Calculated properties

formula & symmetry & system & theory & remark & result \\
\hline
Si–N bond cleavage in Si(CH$_{3}$)(OH)$_{2}$-NHSiH$_{3}$ (a cluster model of SiCN) by aqueous F⁻ in the presence of NH$_{4}$⁺ & - & 3 further explicit waters, etchant at 1 mol/L, its parts already together, associative path & ωB97M-V/SMD//B3LYP-D4 & this method missed its lab check & reactant complex (RC) electronic energy relative to infinitely separated reactants -55.1 kJ/mol; electronic energy of the first transition state (Si-F bond formation) relative to the separated reactants -20.6 kJ/mol; electronic energy of INT1 (adduct) relative to the isolated reactants -34.2 kJ/mol; second-step (H transfer) transition-state electronic energy relative to the reactants at infinite separation -5.2 kJ/mol; E$_{elec}$ rel. to isolated reactants (2nd intermediate, adduct) -41.9 kJ/mol; relative electronic energy of TS3 (Si-N scission, separated reactants set to zero) -34.0 kJ/mol \\
2H-AlN & - & point defect $\mathrm{Ni_{Al}}$, charge -2, spin 1/2, about Cs symmetry, nucleus: Al with 4 N at 1.82 to 1.91 Å, 3.17 Å from the atom with the most spin & r²SCAN on HSE06 geometries & - & ²⁷Al nuclear quadrupole coupling constant (NQCC) -5.81 MHz; N↑ − N↓ in the atom's Voronoi cell 0.001 electrons \\
ordered GeSe$_{0.75}$S$_{0.25}$ & P$\bar{1}$, No. 2 & point defect $\mathrm{Re_{Ge}}$, an ordered alloy, on the 2i site with 1 S + 2 Se neighbours at a mean 2.53 Å & DFT-HSE06 & - & nearest-neighbour Re–S distance, charge state +1 2.38 Å; displacement of Re from the lattice site in charge state +1 0.86 Å; nearest-neighbour Re–S distance, charge state 0 2.40 Å; displacement of Re from the lattice site in charge state 0 0.94 Å; nearest-neighbour Re–S distance, charge state -1 2.45 Å; displacement of Re from the lattice site in charge state -1 0.92 Å \\
amorphous In-Ga-Zn oxide (In:Ga:Zn = 2:3:1) & - & O atom (bonded to 2 In and 1 Ga at 1.84 to 2.17 Å), defect-free, quenched sample 8 & HSE06 on r²SCAN geometries & such values missed their lab check; a learned potential made the glass & ¹⁷O C_Q 6.61 MHz \\
amorphous 5:1:3 indium-gallium-zinc oxide & - & In atom (with a share of the trapped electrons; neighbours O at 2.16, 2.29, 2.31, 2.32 and 2.43 Å; nearest metal In at 2.92 Å; 1.91 Å from the defect) at an O vacancy holding one H (charge -1; as H on metal; the missing O was bonded to 4 In; nearest metals In at 1.8 Å, In at 1.9 Å, In at 2.1 Å, In at 2.8 Å and Ga at 3.7 Å) & LAK on r²SCAN geometries & such values missed their lab check, which had only other elements; a learned potential made the glass; it may ionize in a larger cell; metals trap two of the electrons, and in HSE06 such forms are almost never as stable as charge +1 & C_Q(¹¹⁵In) 210 MHz; quadrupolar asymmetry 0.88 \\
the reaction Ru(C6H6)(chd)* → Ru(chd)* + C6H6* on Al-terminated RuAl(100) precovered with 22.3 Ru per nm² & - & 1.61 nm² cell, chd: 1,3-cyclohexadiene & rev-vdW-DF2 & the saddle has no imaginary mode on a rigid slab; the program warned about an electronic state; the search may have missed a lower arrangement of the layer; an earlier saddle may be higher & Ru-C separation at the saddle point for the dissociating bond 3.02 Å; net QTAIM charge on the adsorbate in the transition state -0.75 e; zero-point energy contribution to the forward activation barrier 0.05 eV \\
hydroxylated α-cristobalite SiO$_{2}$(101) (single silanols, 4.9 OH/nm²) & - & band of the O-H stretch of OH bonded to Si (one mode per cell) at the reacting site after the step O-SiMe3* + SiH2Cl2 → O-SiH2Cl* + SiMe3Cl (earlier: SiMe3(NMe2) binds at O-H and loses NMe2 as HNMe2), 1.6 nm² cell & DFT-PBEsol & not checked against measurements; the product may have lower forms & infrared intensity per cell for polarization perpendicular to the surface 27 km/mol \\
cubic Sc2O3 & Ia-3 & interstitial Ta & r²SCAN with HSE06 band edges & a lower state may be missing; spin-orbit coupling matters here, and is left out; less sure for a partly filled d or f shell; the host's gap may be too narrow & (+/2+) level relative to the valence band maximum 3.76 eV; (+/2+) level's depth below the conduction band minimum 1.93 eV; (0/+) level relative to the valence band maximum 4.12 eV; (0/+) level's depth below the conduction band minimum 1.57 eV; (-/0) level relative to the valence band maximum 4.92 eV; (-/0) level's depth below the conduction band minimum 0.78 eV \\
clean Mo(110) & - & Si atom (bonded to 3 O and C) of intact adsorbed SiPh(OMe)3, coverage 0.65 per nm² & PBEsol ΔSCF on r²SCAN+rVV10 geometries & not checked against measurements & core-level Si 2p3/2 binding-energy shift (relative to Si bonded to 3 O and C in gaseous SiPh(OMe)3, after adding the adsorbate-free surface's work function) 0.05 eV \\
alpha-phase Al$_{2}$O$_{3}$ with a clean exposed (0001) plane & - & ordered monolayer of the thiol C7H8S (R-SH → RS* + H*, R = benzyl, H* on a surface anion), 3.41 molecules per nm², 2 per cell & BEEF-vdW on rev-vdW-DF2 geometries & this kind of calculation missed its lab check; such changes were mostly too negative & coating-induced vacuum level shift without band bending -0.02 eV \\
clean ZnO(10$\bar{1}$0) (wurtzite) & - & reaction N2H4 → NHNH2* + H* (dissociative adsorption), 1.34 nm² cell & rev-vdW-DF2//r²SCAN+rVV10 & r2SCAN+rVV10 missed its lab check on barriers; a lower path may exist & barrier height referenced to the adsorbed state 0.71 eV; transition-state energy relative to the separated reactants -1.12 eV; reverse activation energy 0.43 eV \\
amorphous La$_{2}$Si$_{2}$O$_{7}$ network & - & one N2 molecule, at one cell's lowest site, centred 2.59 Å from the nearest atom of the undisturbed glass, closest contact N to O 2.62 Å & r²SCAN+rVV10 & not checked against measurements; a learned potential made the glass; a lower site may be missing & solution energy E$_{sol}$ (gas-phase reference, negative = bound) 0.09 eV; zero-point energy correction to the solution energy 0.05 eV \\
4H-SiC & P63mc & interstitial Pt, 4H polytype, charge +1, spin 1/2, about C1 symmetry, nucleus: C with 4 Si at 1.85 to 1.91 Å, 2.68 Å from the atom with the most spin & DFT-HSE06 & - & smallest-magnitude principal component of the carbon-13 HFC tensor 10.9 MHz; intermediate-magnitude principal value of the ¹³C hyperfine tensor 11.1 MHz; largest-magnitude principal component of the carbon-13 HFC tensor 17.4 MHz; core-polarization correction to the ¹³C Fermi-contact hyperfine coupling -1.61 MHz \\
ZnS & F-43m & in shear on (111) along [11-2], other stresses relaxed & DFT-r2SCAN & - & shear component of the Cauchy stress at an imposed shear strain of 21% 3.78 GPa; shear component of the Cauchy stress at an imposed shear strain of 24.5% 4.12 GPa; shear component of the Cauchy stress at an imposed shear strain of 28% 4.43 GPa; shear component of the Cauchy stress at an imposed shear strain of 31.5% 4.71 GPa; shear component of the Cauchy stress at an imposed shear strain of 35% 4.98 GPa; shear component of the Cauchy stress at an imposed shear strain of 38.5% 5.25 GPa \\
hydroxylated bixbyite In2O3(111), with 3.4 bridging OH per nm² & - & etch step *In + *OH + HF(g) + HF(g) → *In-F + HF(g) + H2O(g) (HF turning OH into H2O, with a second HF as the proton's relay), 1.78 nm² cell & r²SCAN+rVV10 & the saddle covers only a later part of the step; the saddle may be that of another motion & transition-state shift in the cell's outward dipole moment, referenced to the surface before the step -0.19 e Å \\
amorphous oxide of Ga and Zn in the atomic ratio 5:1 & - & O atom (bonded to 3 Ga; 2.78 Å from the defect) at an O vacancy holding one H (charge +1; as H on metal; the missing O was bonded to 3 Ga; nearest metals Ga at 1.7 Å, Ga at 1.8 Å, Ga at 2.6 Å, Ga at 3.3 Å and Ga at 3.4 Å) & DFT-r2SCAN & such values missed their lab check; a learned potential made the glass; includes a lasting rearrangement of the glass & ¹⁷O C_Q 6.00 MHz; quadrupolar asymmetry 0.42 \\
h-BN & P6$_{3}$/mmc, No. 194 & $\mathrm{Va_{B}}$–$\mathrm{C_{B}}$ center, at the measured lattice, charge -1, spin 1/2, about Cs symmetry, nucleus: N with 2 B at 1.39 Å, with the most spin & PBEsol on HSE06 geometries & - & a$_{iso}$(¹⁴N) 91.5 MHz; axial part b of the ¹⁴N hyperfine interaction (A∥ = a$_{iso}$ + 2b) 21.1 MHz; quadrupolar coupling constant C$_{Q}$ for nitrogen-14 -0.87 MHz; N↑ − N↓ in the atom's Voronoi cell 0.436 electrons \\
Ca- and W-codoped o-Hf$_{0.5}$Zr$_{0.5}$O$_{2}$ (Pca2₁), Ca at 3.12% and W at 3.12% of the cation sublattice & - & stress-free, one quasi-random Hf15Zr15CaWO64 cell, uniform polarization reversal through the tetragonal structure & HSE06 on r²SCAN+rVV10 geometries & not checked against measurements & energy barrier for polarization reversal 40.6 meV per formula unit \\
reaction Ti(CH3)2Cp2(g) + 6 Al(CH3)2Cl(g) + 13/2 H2(g) → Al3Ti(s) + 3 Al(CH3)Cl2(g) + 2 CpH(g) + 11 CH4(g) & - & - & RPBE//rev-vdW-DF2 & this method missed its lab check, putting depositions too far uphill & E$_{elec}$(products) − E$_{elec}$(reactants) -7.66 eV; Gibbs reaction energy at 200 °C, all gases at 1 bar each -7.41 eV; Gibbs reaction energy at 300 °C, all gases at 1 bar each -7.55 eV; Gibbs reaction energy at 400 °C, all gases at 1 bar each -7.66 eV \\
a free-standing (011) film of 8 cation layers cut from polar orthorhombic (Pca21) Hf0.5Zr0.5O2 & - & polar axis c, Hf and Zr in alternate planes, with 1 × (O replaced by NH) on each face per 37 Å² cell & PBEsol on r²SCAN+rVV10 geometries & not checked against measurements; it may have no barrier to the lower form; sensitive to the arrangement of H; only metastable & vacuum level on the side the polarization points toward minus that on the opposite side -1.04 eV \\
rhombohedral LaAlO$_{3}$ & - & point defect $\mathrm{Re_{Al}}$ & DD-RSH-CAM & - & ZPL energy for electron capture by the +2 charge state 3.66 eV; reorganization energy for electron capture by the q = +2 defect 1.07 eV; average phonon energy for electron capture in charge state +2 94 meV; Huang–Rhys factor S (lower bound, electron capture, q = +2) 11.3; classical electron capture barrier for charge state +2 1.58 eV; peak emission energy E$_{em}$ for electron capture at charge +2 (if radiative) 2.60 eV \\
the reaction H2* → 2 H* on Si-terminated tetragonal WSi2(112) precovered with 12.1 O per nm² & - & 1.24 nm² cell & harmonic transition-state theory on optB88-vdW//rev-vdW-DF2 & the same calculation in rev-vdW-DF2 missed its lab check on clean surfaces' barriers; the barrier may be too high, as the path starts above the reactants' lowest state; the surface itself rearranges; the layer rearranges into a higher form than its reference, and a lower one may exist; may include a further rebuilding of the surface & base-10 logarithm of the reaction probability per incident gas molecule at 300 °C, if not blocked by the layer -9.8 \\
clean β-Si$_{3}$N$_{4}$(0001) surface & - & band of the N-C stretch of CH2 bonded to C and N (mixed with the N-C stretch of CH3 bonded to N; the highest in wavenumber of 4 such; one mode per cell) at the reacting site after the step Hf(NEtMe)4 → Hf(NEtMe)3* + NEtMe*, 1.5 nm² cell & r²SCAN+rVV10 & not checked against measurements; the product may have lower forms & infrared intensity per cell for polarization perpendicular to the surface 0.0 km/mol \\
gas-phase reaction Al(NH$_{2}$)Cl$_{2}$ + NH$_{3}$ → Al(NH$_{2}$)$_{2}$Cl + HCl & - & - & collision-limit rate theory on CCSD(T)//ωB97X-D3(BJ) & the same calculation in ωB97M-V missed its lab check on rates; no saddle was found, and the real rate may be far lower; the pair may be trapped as a complex & upper bound on log10 k$_{HPL}$ at 100 °C (k in cm³/molecule/s) -18.5; upper bound on log10 k$_{HPL}$ at 200 °C (k in cm³/molecule/s) -16.5; upper bound on log10 k$_{HPL}$ at 300 °C (k in cm³/molecule/s) -15.2; upper bound on log10 k$_{HPL}$ at 400 °C (k in cm³/molecule/s) -14.2 \\